DFT results

Compound & Space group & System & Functional & Result \\
\hline
scheelite-type ScVO4 & I41/a & -0.75% (001) biaxial strain & r2SCAN+D3(BJ) & lowest ω_opt(Γ) (< 0 if imaginary) 181.9 1/cm; average high-frequency dielectric constant 5.546; n_avg (long-wavelength limit, mean over directions) 2.355; birefringence Δn (n_e − n_o) -0.162 \\
tetragonal CdMgS2 & P4/mmm & - & PBEsol & lowest ω_opt(Γ) (< 0 if imaginary) 75.62 1/cm \\
hexagonal Rb2NaP & P63/mmc & -1.5% (0001) biaxial strain & PET-OMAD-S (machine-learned potential) & lowest ω_opt(Γ) (< 0 if imaginary) 46.65 1/cm \\
beta-MoGe2 & I4/mmm & sheared by +3% between the [001] and [100] axes & HSE12 & lowest ω_opt(Γ) (< 0 if imaginary) 183.9 1/cm \\